Computed values

non-crystalline InGaZnO4, O atom (bonded to 2 In, 1 Ga and 1 Zn; 2.96 Å from the defect) at interstitial H (charge -1; as H on metal; nearest metals Ga at 1.6 Å, In at 2.5 Å, In at 2.8 Å, In at 3.1 Å and Ga at 3.2 Å) by DFT (r2SCAN) (remark: such values missed their lab check; a learned potential made the glass; usually not the lowest form at this charge) => ¹⁷O C_Q -3.19 MHz, quadrupole asymmetry parameter η 0.25